Calculated properties

Crystal & Space group & Case & Theory & Remark & Result & lab value \\
\hline
BaRhPd₂Ga₄(112̄0) slab & R3̄m, rhombohedral & 10.6 Å thick film & HSE06 & - & theoretical bandgap energy 0.0 eV & - \\
Hf₂GaN(112̄0) slab & R3m, rhombohedral & 4.8 Å thick film & HSE06 & - & E_vac − E_F 3.5 eV & - \\
MnCo2Ge & I4/mmm & - & HSE12s & - & magnetization M 2.0 μB/atom & MnCo2Ge (L21, Fm-3m): saturation moment per atom 1.28 μB (spontaneous magnetisation at 4.2 or 5 K) \\
HfZrTi₂Te₆ & Pm, monoclinic & - & SOGGA & - & D(E) averaged from about 0.4 eV below to about 0.4 eV above E_F 0.665 states/eV per atom; mixing enthalpy with respect to P21/m ZrTiTe₃ and P21/m HfTiTe₃ 0.080 meV/atom & - \\
TiAl₅(010) slab & C2/m, monoclinic & 12.8 Å thick film & GGA-PBEsol & - & D(E) averaged from about 0.2 eV below to about 0.2 eV above E_F 0.587 states/eV per atom & - \\
Mn₂Pd₄InSn & R3̄m, rhombohedral & neutral tin-on-manganese antisite, 32-atom cell, chemical potentials of the pure elements & r²SCAN & doubtful: it includes the strain energy of another functional's geometry & ΔE_f 1.1 eV & - \\
VCrFe & P4/nmm & - & GGA-PBEsol & - & theoretical bandgap energy 0.0 eV & - \\
W₃Mo & C2/m, monoclinic & lead at the molybdenum position, 1 out of 8 & GGA-PBEsol & doubtful & energy of substitution 2.7 eV & - \\
triiron aluminide (Fe₃Al) & I4/mmm, tetragonal & (100) facet, 8.0 Å thick film & HSE06 & doubtful: the run may have ended in a false, metastable or unconverged electronic or spin state & E_vac − E_F 4.7 eV & - \\
Ti4CN3 & P2/c & (010) surface, 12.0 Å film & HSEsol & - & E_vac − E_F 2.9 eV & - \\
FeCoNi₃(112̄0) slab & R3m, rhombohedral & 8.6 Å thick film & LDA & - & E_vac − E_F 4.3 eV & - \\
Zr₄NiCu & I422, tetragonal & neutral vacant nickel site, simulation box of 24 atoms & r²SCAN & - & average outward displacement of the defect's nearest neighbors 0.017 Å; largest displacement magnitude among host-lattice atoms 0.058 Å & - \\
MgZn₂SSe₂ & I4̄m2, tetragonal & neutral sulfur-on-magnesium antisite, 54-atom cell, chemical potentials of the pure elements & HSE06 & - & ΔE_f 4.8 eV & - \\
SrCuMnGe₂(100) slab & I4̄m2, tetragonal & 6.3 Å thick film & HISS & - & D(E) averaged from about 0.2 eV below to about 0.2 eV above E_F 0.242 states/eV per atom; largest atomic spin magnetic moment 4.202 Bohr magnetons & - \\
In3AlN2P2 & P3m1 & neutral Al-on-P antisite (next to 4 In), 32-atom cell & GGA-PBEsol & - & D(E) averaged from about 0.4 eV below to about 0.4 eV above E_F 0.068 states/eV per atom & - \\
PdNiCu₂(101̄0) slab & R3̄m, rhombohedral & 6.0 Å thick film & HISS & - & D(E) averaged from about 0.2 eV below to about 0.2 eV above E_F 0.237 states/eV per atom; spin polarisation in the vicinity of the Fermi level -12.66 %; largest atomic spin magnetic moment 1.001 Bohr magnetons & - \\
Li8TeSe3O16 & P2 & neutral Li vacancy (site 3 of 5), 28-atom cell & mBJ & doubtful: the cell, or its vacuum, may be too small for this result & largest atomic spin magnetic moment 0.498 Bohr magnetons & - \\
TiPdZn₂ & F4̄3m, cubic & neutral vacant zinc site (next to 4 Pd and 4 Zn), simulation box of 32 atoms & MS-B86bl & - & D(E) averaged from about 0.4 eV below to about 0.4 eV above E_F 0.524 states/eV per atom & - \\
Mg₂PdAl(0001) slab & P6₃/mmc, hexagonal & 17.2 Å thick film & mBEEF & doubtful & E_vac − E_F 3.2 eV & - \\
CaMgGe & P4/nmm, tetragonal & antimony at the germanium position, 1 out of 8 & TM & doubtful: the moment doesn't fit the electron count, so bands are partly filled on this k-mesh & M_tot per cell 0.731 Bohr magnetons; largest atomic spin magnetic moment 0.020 Bohr magnetons & - \\
Ru₂PtGa₄ & I4/mmm, tetragonal & copper at the platinum position, 1 out of 4 & HSE06 & doubtful: it includes the strain energy of another functional's geometry & energy of substitution 1.4 eV & - \\
VCoGe & Pnma, orthorhombic & - & BLYP & - & D(E) averaged from about 0.4 eV below to about 0.4 eV above E_F 0.926 states/eV per atom & - \\
Zr2VMo2Ir & Cmcm & - & r²SCAN & - & D(E) averaged from about 0.4 eV below to about 0.4 eV above E_F 0.772 states/eV per atom; mixing enthalpy with respect to P63/mmc Zr₂V₃Ir and P63/mmc Zr₂Mo₃Ir -20.75 meV/atom & - \\
CsRbHgSn & Amm2, orthorhombic & neutral mercury self-interstitial, 32-atom cell, chemical potentials of the pure elements & GGA-PBEsol & - & ΔE_f 0.3 eV & - \\
BaPdAg & P6̄m2, hexagonal & cadmium at the silver position, 1 out of 12 & r²SCAN & - & energy of substitution -0.4 eV & - \\
HfPd2P2 & P-3m1 & neutral Hf-on-P antisite, 30-atom cell, from the pure elements & HSE06 & doubtful: it includes the strain energy of another functional's geometry & ΔE_f 1.7 eV & - \\
As₂OSeS & C2/m, monoclinic & - & SOGGA & - & hole conductivity effective mass (directional harmonic mean) 0.606 m0 & - \\
MgYSc₂Cu₄ & R3̄m, rhombohedral & neutral vacant scandium site, simulation box of 32 atoms & HSE06 & - & D(E) averaged from about 0.4 eV below to about 0.4 eV above E_F 0.536 states/eV per atom & - \\
MgIr₂O₆(001) slab & P4₂/mnm, tetragonal & 9.3 Å thick film & MACE-MPA-0 (machine-learned potential) & - & γ_surf 1.6 J/m^2 & - \\
α-EuB₃O₆ & - & neutral vacant oxygen site (site 2 of 3), 40-atom cell, chemical potentials of the pure elements & MACE-MPA-0 (machine-learned potential) & - & ΔE_f 1.5 eV & - \\
SrMg₂Ag₉ & C2/m, monoclinic & indium at the silver position (site 1 of 3), 1 out of 27 & r²SCAN & - & D(E) averaged from about 0.4 eV below to about 0.4 eV above E_F 0.343 states/eV per atom & - \\
Ba₈Sb₅Te & I4̄, tetragonal & neutral tellurium-on-antimony antisite (site 1 of 2), 28-atom cell, chemical potentials of the pure elements & GGA-PBEsol & - & ΔE_f -1.9 eV & - \\